Calculated properties

Formula & Space group & System & Functional & Remark & Result \\
\hline
As2Se3 & C2/m & Pd substitutional on As, at the 4i position with 3 Se nearest neighbours at 2.47 Å on average & r2SCAN+rVV10 & - & nearest-neighbor Pd-Se distance (charge state +1) 2.47 Å; distance of the Pd atom from the lattice site, charge +1 0.52 Å; nearest-neighbor Pd-Se distance (charge state -1) 2.51 Å; distance of the Pd atom from the lattice site, charge -1 0.60 Å; nearest-neighbor Pd-Se distance (charge state -2) 2.45 Å; distance of the Pd atom from the lattice site, charge -2 1.03 Å \\
rhombohedral Bi2Se3 & R-3m & Pd interstitial defect & r2SCAN+rVV10 & this charge state isn't settled & nearest-neighbor Pd-Se distance (charge state +2) 2.67 Å \\